DFT results

## tetragonal TiMoFe₂ [P4/mmm]
PET-OMat-S (machine-learned potential) results
elastic stiffness coefficient c44: 105.0 GPa
isotropic Poisson ratio (VRH): 0.307
longitudinal wave speed cL in a polycrystal: 6.157 km s⁻¹
vt (polycrystal): 3.247 km s⁻¹
θD^el: 461.1 K

## tetragonal MgAs₂O₆ [P4₂/mnm]
HSE06@PBE results
calculated VBM–CBM gap: 2.4 eV

## B2 IrAl, (110) surface, 8.5 Å slab
PBEsol results
vacuum work function: 5.2 eV

## monoclinic BaSrAl₈ [C2/m], Zn atom occupying an Al lattice site (site 3 of 3), 1 in every 24 substituted
PBE+D3(BJ) results
remark: doubtful: it includes the strain energy of another functional's geometry
substitutional energy: -0.1 eV

## monoclinic ZrTiTe₄ [P2/m], Hf atom occupying a Ti lattice site, 1 in every 4 substituted
PBE results
density of states N(E) averaged over approximately EF ± 0.4 eV: 0.405 states/eV per atom

## tetragonal Re₂B [I4/mcm], (101) surface, 8.7 Å slab
LDA results
vacuum work function: 4.9 eV

## orthorhombic TaNbAsP [Imm2], neutral P monovacancy, 36 atoms per supercell
r2SCAN+rVV10 results
density of states N(E) averaged over approximately EF ± 0.4 eV: 0.280 states/eV per atom

## orthorhombic ScMn₂S₃ [Immm]
LDA results
remark: doubtful: it includes the strain energy of another functional's geometry
enthalpy of mixing ΔH_mix from the Fm3̄m end members ScS and MnS: -1.239 meV per atom

## hexagonal titanium monophosphide (TiP) [P6₃/mmc], (112̄0) surface, 3.5 Å slab
LDA results
remark: doubtful: it includes the strain energy of another functional's geometry
γ_surf: 1.6 J/m^2

## trigonal lithium gallium sulfide (LiGaS₂) [P3m1], (112̄0) surface, 15.2 Å slab
PBEsol results
mean nearest-neighbour distance: 2.257 Å
slab thickness between the outermost nuclei: 14.45 Å
minimum nearest-neighbour distance: 2.141 Å

## HfZrAu4 [C2/m], (100) surface, 13.1 Å film
PBE results
density of states N(E) averaged over approximately EF ± 0.2 eV: 0.845 states/eV per atom

## tetragonal Sr₂CuO₂Br₂ [I4/mmm], Te atom occupying a Br lattice site, 1 in every 10 substituted
PBE+D3(BJ) results
density of states N(E) averaged over approximately EF ± 0.4 eV: 0.225 states/eV per atom

## triclinic silicon dioxide (SiO₂) [P1], P atom occupying an O lattice site (site 6 of 8), 1 in every 16 substituted
r2SCAN results
remark: doubtful: it includes the strain energy of another functional's geometry
substitutional energy: 5.8 eV

## orthorhombic HgGeSe₂ [Pmn2₁], (100) surface, 3.9 Å slab
PBEsol results
E_vac − E_CBM: 5.3 eV

## rhombohedral InGaAl₂O₆ [R3]
r2SCAN results
calculated VBM–CBM gap: 3.5 eV

## monoclinic MgZnO₂ [Cm], neutral O monovacancy (site 5 of 8), 32-atom cell, chemical potentials of the pure elements
PBEsol results
formation energy E_f: 4.8 eV